First-principles data

Formula & Space group & Case & Method & Result \\
\hline
TiNbN2 & P4/mmm & +0.8% biaxial strain in the (110) plane & r2SCAN meta-GGA & DOS near EF (about ±0.2 eV) 0.479 states/eV per atom; strain energy Es 2.714 meV per atom; average of the two in-plane principal stresses (tension taken as positive) 5.690 GPa \\
In2GeSnO7 & Cm & - & SevenNet-0 (machine-learned potential) & compression modulus 98 GPa \\